Calculations on the tantalum titanium carbide TaTi3C4 (Pm-3m, No. 221) with DFT (PBEsol) (remark: doubtful) yield a mixing enthalpy with respect to Fm-3m TaC and Fm-3m TiC of -55.04 meV per atom.